Computed values

## the fcc Cu(111) / Ir2Si-terminated MnP-type IrSi(101) junction, listed from the bottom up, matched at 10:2 surface cells, strained by up to 2.2%, each crystal's close-packed rows turned from the last one's by 7°
r2SCAN + Landauer transport results
remark: this method missed its lab check on sharp joins of pure metals; an idealized interface
specific resistance (resistance × area): 3.62 fΩ m²
average electron reflection coefficient, incident from the bottom Cu: 84.1 %
mean electron reflection probability, upper IrSi side: 44.0 %
areal Landauer conductance: 0.1772 ×10¹⁵ S/m²

## a free-standing (011) film of 8 cation layers cut from polar orthorhombic (Pca21) Hf0.5Zr0.5O2, polar axis c, Hf and Zr in alternate planes, with 3 H2O taken up on each face and 1 × (H⁺ taken off on the positive face and H⁺ added on the negative face) per 37 Å² cell
r2SCAN+rVV10 results
remark: not checked against measurements; sensitive to the arrangement of H; the k-mesh can miss a band edge
ionization potential of the positively poled surface: 6.46 eV
ionization energy of the negative polar surface: 5.62 eV
EA (positive polar face): 1.92 eV
Eea (negatively polarised face): 1.09 eV
theoretical band-gap energy (counting any surface states): 4.53 eV

## freestanding corundum-type Al2O3 (α phase, R-3c) nanosheet with (01-12) faces and a thickness of 8 cation layers, 2 adsorbed HF per face per 24 Å² surface unit cell, indices based on a 4.8 × 4.8 × 13.0 Å unit cell
LDA on r2SCAN+rVV10 geometries results
remark: not checked against measurements
surface energy γ (mean of both faces, relative to the crystal and free HF at 0 K): -1.03 J m-2
relative energy (bulk R-3c corundum plus free HF at 0 K taken as zero): -194.7 meV per cation
average adsorption energy E_ads per HF molecule, referenced to the clean slab (negative if favourable): -2.322 eV

## interstitial H in a non-crystalline In-Ga-Zn mixed oxide (In:Ga:Zn = 1:2:1 by moles of metal), 171-atom supercell, sample 8
HSE06 + transition-state theory with r2SCAN prefactors results
remark: a learned potential made the glass; the activation energy is too high, to judge by measurements
activation energy of diffusion for the defect in the +1 charge state, 100–400 °C: 1.67 eV
log10 of the diffusion prefactor in cm²/s (charge +1, 100 to 400 °C): -0.8

## otherwise clean Si(001)-2×1, strained by +1.5% in its plane, reaction GeH3* → GeH2* + H* (decomposition of an adsorbed fragment; the group's H moves to a surface Si atom that is three or more bonds from its site, and its Ge atom bonds to a surface Si atom that is two bonds from its site) at the two atoms of one dimer (Si-GeH3 and Si-H), 2.44 nm² cell
HSE06-D3(BJ)//r2SCAN+rVV10 results
remark: not checked against measurements
reaction energy (ΔE_rxn): -0.93 eV

## V_O with added H near the a-Al2O3/a-InGa3Zn2O8 interface, 0.8 Å into the a-InGa3Zn2O8 from interface 2
r2SCAN meta-GGA results
remark: one site in one model; a lower structure may be missing; the passivant doesn't stay bonded at the defect; includes a wider rearrangement of the stack; not checked against measurements
H binding energy relative to interstitial H 5.5 Å into a-InGa3Zn2O8, positive if bound, EF at the VBM of a-InGa3Zn2O8: -0.07 eV
hydrogen binding energy with respect to interstitial H 5.5 Å into amorphous InGa3Zn2O8 (positive = bound), Fermi level in the middle of the amorphous InGa3Zn2O8 band gap: -0.07 eV
H binding energy relative to interstitial H 5.5 Å into a-InGa3Zn2O8, positive if bound, EF at the CBM of a-InGa3Zn2O8: -0.07 eV

## interstitial O in a non-crystalline In-Ga-Zn mixed oxide (In:Ga:Zn = 3:1:2 by moles of metal), at a site where it rests at charge 0 as a peroxide ion, with O bonded to Ga at 1.95 Å, Zn at 2.38 Å, and O bonded to Zn at 1.98 Å, In at 2.40 Å, In at 2.50 Å
r2SCAN meta-GGA results
remark: a learned potential made the glass; not checked against measurements, and a related check on crystals missed; one site in one model; includes a lasting rearrangement of the glass
trap level Et − Ev (0/-2): 0.63 eV

## amorphous-phase In2O3, O atom (neighbours In at 2.10 Å (which has 5 O), In at 2.20 Å (6 O), In at 2.24 Å (6 O), In at 2.27 Å (5 O)), sample 2, generated by quenching, no defect introduced, smeared by 1 eV, energy axis anchored to the peak position measured for ZnO
LAK with a full core hole on r2SCAN geometries results
remark: such values missed their lab check; a learned potential made the glass
onset energy of the oxygen K-edge NEXAFS spectrum at the 0.25 Mb level: 531.76 eV
spectral centroid Ec of the oxygen K-edge absorption in the range 528 to 548 eV: 537.76 eV
photon energy of the 1st of 2 absorption maxima at the oxygen K edge: 533.6 eV
E_peak (O K-edge XAS, 2nd of 2 peaks): 539.0 eV

## fluorinated anatase TiO2(101), with 10.3 F per nm², reaction TiCl3* + F* + HCl(g) → TiCl4* + HF(g) at a top Ti atom (originally bonded to 4 O and 2 F), 1.16 nm² cell
r2SCAN+rVV10 results
remark: not checked against measurements; a state may be metastable
ligand-uptake reaction energy: 0.33 eV

## quartz (silica) (space group P3_221), point defect Au_i, charge +1, atom: Au with 2 O at 2.07 Å, part of the defect
r2SCAN ΔSCF results
remark: such values missed their lab check, which had only other elements; the frozen core may make Au's shifts too large
ΔEB(Au 4f) relative to Au_Si (q = -3): 5.35 eV
initial-state component of the Au 4f XPS chemical shift, referenced to gold substituting for silicon in the -3 charge state: 4.95 eV
final-state contribution to the Au 4f core-level shift relative to Au on the Si site in charge state -3: 0.40 eV

## orthorhombic nickel monosilicide (space group Pnma), C atoms randomly occupying interstitial sites, c = 3.1/100 per lattice site, initialized at the position found in a DFT site search, static ions, averaged over current directions
PBEsol + Kubo-Greenwood results
remark: not checked against measurements; the interstitials may not be on their most stable site; another site could change it twofold or more
residual resistivity ρ0: 72.3 micro-ohm cm
concentration-normalised residual resistivity of the defects: 23 μΩ cm per % of sites

## bare Cu(111), tetrakis(dimethylamido)hafnium adsorbed on a full inhibitor layer of diethyl sulfide (bound by Et2S → C4H9S* + ½ H2; 2.7 per nm²), 1.48 nm² cell, gas at 10 Pa
transition-state theory on optB88-vdW//r2SCAN+rVV10 results
remark: not checked against measurements; with estimated vibrations
log10(θ) at adsorption-desorption equilibrium for the intact molecule, 250 °C, reactions ignored: -7.1

## amorphous-phase InGaZnO4, Ga atom (neighbours O at 1.84, 1.84 and 1.88 Å; nearest metal Zn at 2.93 Å; 1.91 Å from the defect) with the most spin in its sphere at an O vacancy (charge +1; the missing O was bonded to 1 In, 1 Ga and 2 Zn; nearest metals Ga at 1.9 Å, Zn at 2.3 Å, In at 2.4 Å, Zn at 2.4 Å and In at 3.6 Å)
HSE06 on r2SCAN geometries results
remark: not checked against measurements; a learned potential made the glass; it may ionize in a larger cell; this method's Ga and In couplings were 30 to 70% too small in two measured radicals; the isotropic part lacks core polarization; this form is never the stable one in HSE06
⁶⁹Ga isotropic hyperfine coupling constant: 2453 MHz
smallest-magnitude principal value of the ⁶⁹Ga hyperfine tensor: 2380 MHz
principal ⁶⁹Ga hyperfine coupling constant of intermediate magnitude: 2381 MHz
principal value of A(⁶⁹Ga) with the largest magnitude: 2598 MHz

## tetragonal Nb4N3 (space group I4/mmm), point defect W_i
optB86b-vdW on r2SCAN geometries results
remark: not checked against measurements
solution energy of W relative to bulk W: 7.70 eV

## gaseous TiI2, name: titanium diiodide
ωB97M-V//ωB97X-D3(BJ) results
remark: not checked against measurements
adiabatic ionization energy (AIE): 8.05 eV

## gaseous HfH, name: hafnium monohydride
binary-encounter-Bethe (BEB) theory on Hartree-Fock orbitals with an ωB97M-V threshold results
remark: not checked against measurements; its ionization threshold is unsure; Hartree-Fock's electronic state may differ from DFT's
total electron ionization (EI) cross-section maximum: 7.10 Å²
E(σ_max) for electron-impact ionization: 41 eV

## clean GaN:In (10-10) (one In on the closest like outermost-layer site not bonded to the site of interest), reaction Ga(CH3)3(g) → Ga(CH3)2* + CH3* (dissociative adsorption; Ga(CH3)2 goes to the N atom and CH3 to the Ga atom) at two bonded surface atoms (bare Ga and bare N), slab model with a 1.32 nm² lateral cell
RPBE//r2SCAN+rVV10 results
remark: r2SCAN+rVV10 missed its lab check on barriers
energy barrier measured from the adsorbed state: 0.01 eV
transition-state energy relative to the separated reactants: -0.21 eV
Ea,rev: 0.90 eV

## non-polar orthorhombic (Pbcn) Hf0.5Zr0.5O2 with V on 6.25% of the cation sites and N on 3.12% of the anion sites, stress-free, one quasi-random Hf15Zr15V2O62N2 cell
DFT (PBEsol) results
remark: not checked against measurements
min(apc, bpc, cpc): 4.925 angstrom
intermediate axis length of the pseudocubic unit cell: 5.162 angstrom
maximum pseudocubic lattice parameter: 5.676 angstrom

## gaseous InMe2Ph⁺, doublet, cation of: dimethyl(phenyl)indium
ωB97X-D3(BJ) results
shortest centre–ligand In–C bond distance: 2.094 angstrom
center-to-ligand d_max(In–C): 2.532 angstrom
min ∠C-In-C: 93 °
largest angle subtended at In by two C atoms: 160 °

## Pca21-phase Hf0.5Zr0.5O2 doped with 3.12% Y and 3.12% Ga (cation-site basis) and containing 1.56% compensating O vacancies (O-site basis), mechanically free, single Hf15Zr15YGaO63 SQS, monodomain, long axis as 1, polarization as 3, sign of P taken from the fluorite reference
DFT (PBEsol) results
remark: not checked against measurements
elastic stiffness constant C11: 348 GPa
elastic stiffness constant C22: 380 GPa
elastic stiffness constant C33: 376 GPa
elastic stiffness constant C23: 130 GPa
elastic stiffness constant C13: 112 GPa
elastic stiffness constant C12: 145 GPa

## Cu ad-cluster of 3 atoms on Ir(111), lowest in energy among the heaped or upright isomers
r2SCAN+rVV10 results
shortest Cu-Cu distance in the cluster: 2.31 angstrom
d_min to surface Ir: 2.51 angstrom
sum of the Bader charges of the cluster atoms: 0.43 e
total Hirshfeld spin moment of the cluster: 0.0 μ_B
energy to detach the cluster from the support with its shape held frozen (positive if bound): 6.10 eV

## A-type lanthanum oxide, vanadium dopant on a lanthanum site, dopant-favourable growth limit, (Δμ_V, Δμ_La) = (-0.01, -1.91) eV with respect to the elements
r2SCAN with HSE06 band edges results
remark: an unsure finite-size correction; not checked against measurements
E_f(q = -4, EF = E_VBM): 20.69 eV

## reaction Ru(tmm)(CO)3* + O* → Ru(CH2C(CH)CH2)(CO)3* + OH* on Ru(0001), tmm: trimethylenemethane
optB88-vdW//rev-vdW-DF2 results
remark: the same calculation in rev-vdW-DF2 missed its lab check
activation barrier from reactants adsorbed at infinite separation: 1.60 eV

## addition reaction MoO2F2 + SiH2Cl2 → MoO(SiH2ClO)ClF2 in the gas phase
CCSD(T)//ωB97X-D3(BJ) results
remark: not checked against measurements; its basis overbinds saddles with such heavy atoms, so the barrier is probably too low
enthalpic barrier at 298 K from infinitely separated reactants along the singlet reaction path: 61.7 kJ/mol